At the PET-OMat-S (machine-learned potential) level, MoTi$_{5}$N$_{6}$ (P-62m) shows an arithmetic mean of the Voigt and Reuss shear moduli of 205.0 GPa, a VRH-averaged elastic modulus E of 493.9 GPa, an elastic stiffness constant C$_{11}$ of 533.8 GPa, an elastic stiffness constant C$_{12}$ of 111.5 GPa, an elastic stiffness constant C$_{13}$ of 128.9 GPa and an elastic stiffness constant C$_{33}$ of 729.3 GPa. According to GGA-PBEsol, ordered Sn$_{0.5}$Si$_{0.5}$Se$_{2}$ (I-4) has an arithmetic mean of the Voigt and Reuss shear moduli of 10.29 GPa, a VRH-averaged elastic modulus E of 25.65 GPa, an elastic stiffness constant C$_{11}$ of 31.37 GPa, an elastic stiffness constant C$_{12}$ of 0.20 GPa and an elastic stiffness constant C$_{13}$ of 18.40 GPa. According to GGA-PBEsol, Sn$_{3}$Sr$_{2}$O$_{8}$ (C2/m) has an arithmetic mean of the Voigt and Reuss shear moduli of 44.17 GPa, a VRH-averaged elastic modulus E of 116.8 GPa, a highest Gamma-point phonon wavenumber of the calculated cell of 594.9 cm⁻¹, a ν$_{H}$ of 0.322, a longitudinal wave velocity of the polycrystalline aggregate of 5.451 km s⁻¹ and a transverse sound velocity v$_{t}$ of the polycrystalline aggregate of 2.793 km s⁻¹. According to PET-OMAD-S (machine-learned potential), CaZnGa2 (R-3m) has an arithmetic mean of the Voigt and Reuss shear moduli of 29.26 GPa, a VRH-averaged elastic modulus E of 73.12 GPa, an elastic stiffness constant C$_{11}$ of 108.2 GPa, an elastic stiffness constant C$_{12}$ of 32.99 GPa, an elastic stiffness constant C$_{13}$ of 26.89 GPa and an elastic stiffness constant C$_{33}$ of 63.52 GPa.